{"formula": "Ru4Pt", "sg": "I4/mmm", "xc": "DFT (PBE)", "remark": "without LO-TO splitting", "highest Γ-point phonon frequency [1/cm]": 232}
{"formula": "hcp elemental ruthenium", "sg": "P6₃/mmc", "case": "under biaxial strain of -2.4% in the (101̄0) plane", "xc": "EAM (force field)", "remark": "without LO-TO splitting", "highest Γ-point phonon frequency [1/cm]": 285}
{"formula": "MgZnSe2", "sg": "P3m1", "xc": "PET-OMAD-S+D3(BJ) (machine-learned potential)", "remark": "without LO-TO splitting", "highest Γ-point phonon frequency [1/cm]": 303}
{"formula": "mercury zinc sulfide HgZn₃S₄", "sg": "P4̄m2", "xc": "Stillinger-Weber (force field)", "remark": "without LO-TO splitting", "highest Γ-point phonon frequency [1/cm]": 459}
{"formula": "hafnium zirconium nitride HfZrN₂", "sg": "P4/mmm", "xc": "SevenNet-l3i5 (machine-learned potential)", "remark": "without LO-TO splitting", "highest Γ-point phonon frequency [1/cm]": 513}
{"formula": "C2 O6 Ti1", "sg": "C222", "xc": "DFT (r2SCAN)", "remark": "without LO-TO splitting", "highest Γ-point phonon frequency [1/cm]": 1247}
{"formula": "CuAu-ordered GaAlN₂", "sg": "P4̄m2", "xc": "DFT (PBE)", "remark": "without LO-TO splitting", "highest Γ-point phonon frequency [1/cm]": 671}
{"formula": "Hg3 S2 Se1", "sg": "P3m1", "case": "cell parameters taken from Cd₃S₂Se", "xc": "MACE-MPA-0+D3(BJ) (machine-learned potential)", "remark": "without LO-TO splitting", "highest Γ-point phonon frequency [1/cm]": 273}